Calculated properties

crystal; system; theory; remark; reaction energy for dissociation into adsorbed fragments of 4 and 2 atoms [eV]
6-atom rhodium cluster adsorbed on the α-cristobalite SiO₂(101) surface bearing 2.4 trimethylsiloxy and 2.4 OH groups per nm²; most stable cluster geometry obtained, surface reaction not included; r²SCAN+rVV10; "this method missed its lab check; may include a change of the surface itself; an atom lies within the surface; includes a change of depth between the clusters; rests on an intact structure that is metastable against reacting with the surface"; 3.12
Fe_6 cluster on monolayer MoTe₂; most stable cluster geometry obtained, surface reaction not included; HSE06+D3(BJ)//r²SCAN+rVV10; "the same calculation in r2SCAN+rVV10 missed its lab check; a larger cell may hold a lower, longer shape; rests on an intact structure that is metastable against reacting with the surface; the flat form isn't level"; 1.46